According to DFT (r2SCAN), an In atom (bonded to 5 O; 3.75 Å from the defect) at interstitial H (charge +1; as a hydroxyl; nearest metals Ga at 2.4 Å, Zn at 2.4 Å, Zn at 2.7 Å, In at 3.0 Å and In at 3.2 Å) in amorphous In-Ga-Zn oxide (In:Ga:Zn = 3:1:1) (remark: such values missed their lab check, which had only other elements; a learned potential made the glass) has an indium-115 quadrupolar coupling C_Q of -137 MHz and an asymmetry parameter η of the electric field gradient tensor of 0.66. At the LAK on r2SCAN geometries level, an In atom (bonded to 5 O at 2.04 to 2.17 Å) (the higher in coupling of 2 such) in amorphous In-Zn oxide (In:Zn = 2:1) (defect-free, quenched sample 6) (remark: such values missed their lab check, which had only other elements; a learned potential made the glass) shows an indium-115 quadrupolar coupling C_Q of 116 MHz. According to LAK on r2SCAN geometries, an In atom (bonded to 7 O; to 6 O without the defect; 2.58 Å from the defect) at interstitial H (charge +1; as a hydroxyl; nearest metals Zn at 2.3 Å, Ga at 2.4 Å, In at 2.6 Å, Ga at 3.0 Å and In at 3.0 Å) in In-Ga-Zn oxide (amorphous, 3:2:1 metal atomic ratio) (remark: such values missed their lab check, which had only other elements; a learned potential made the glass; the sign means little, as η is near 1) has an indium-115 quadrupolar coupling C_Q of -69 MHz. According to LAK on r2SCAN geometries, an In atom (with a share of the trapped electrons; neighbours O at 2.05, 2.20, 2.39 and 2.41 Å; nearest metal In at 2.88 Å; 1.31 Å from the defect) at an O vacancy (charge 0; the missing O was bonded to 2 In and 2 Zn; nearest metals In at 1.3 Å, Zn at 2.1 Å, In at 2.4 Å, Zn at 3.1 Å and Zn at 3.1 Å) in In-Ga-Zn oxide (amorphous, 2:1:3 metal atomic ratio) (remark: such values missed their lab check, which had only other elements; a learned potential made the glass; the sign means little, as η is near 1) has an indium-115 quadrupolar coupling C_Q of -295 MHz and an asymmetry parameter η of the electric field gradient tensor of 0.94. According to HSE06 on r2SCAN geometries, an In atom (bonded to 6 O; 3.27 Å from the defect) at an O vacancy (charge +2; the missing O was bonded to 4 In; nearest metals In at 2.0 Å, In at 2.5 Å, In at 2.9 Å, In at 3.0 Å and Zn at 3.2 Å) in a-InZnO (In:Zn = 5:1) (remark: such values missed their lab check, which had only other elements; a learned potential made the glass; includes a lasting rearrangement of the glass) has an indium-115 quadrupolar coupling C_Q of 186 MHz. According to LAK on r2SCAN geometries, an In atom (bonded to 6 O; to 5 O without the defect; 3.83 Å from the defect) at an O vacancy (charge +2; the missing O was bonded to 2 In and 1 Ga; nearest metals Ga at 2.1 Å, In at 2.4 Å, In at 2.4 Å, Zn at 2.9 Å and In at 3.5 Å) in amorphous In-Ga-Zn oxide (In:Ga:Zn = 10:1:1) (remark: such values missed their lab check, which had only other elements; a learned potential made the glass) has an indium-115 quadrupolar coupling C_Q of 297 MHz. According to DFT (r2SCAN), an In atom (bonded to 5 O and 1 H; to 6 O without the defect; 2.28 Å from the defect) at interstitial H (charge -1; as H on metal; nearest metals Ga at 1.6 Å, In at 2.3 Å, In at 3.0 Å, Ga at 3.4 Å and In at 3.5 Å) in amorphous In-Ga oxide (In:Ga = 3:1) (remark: such values missed their lab check, which had only other elements; a learned potential made the glass; usually not the lowest form at this charge; includes a lasting rearrangement of the glass) has an indium-115 quadrupolar coupling C_Q of 243 MHz and an asymmetry parameter η of the electric field gradient tensor of 0.57. According to r2SCAN with semicore states, an In atom (bonded to 5 O at 2.07 to 2.23 Å) in a-InGaO (In:Ga = 2:1) (sample 8, generated by quenching, no defect introduced) (remark: such values missed their lab check, which had only other elements; a learned potential made the glass; the sign means little, as η is near 1) has an indium-115 quadrupolar coupling C_Q of 169 MHz. At the r2SCAN with semicore states level, an In atom (bonded to 6 O at 2.11 to 2.28 Å) in In2O3 with an amorphous structure (sample 5, generated by quenching, no defect introduced) (remark: such values missed their lab check, which had only other elements; a learned potential made the glass) shows an indium-115 quadrupolar coupling C_Q of -180 MHz.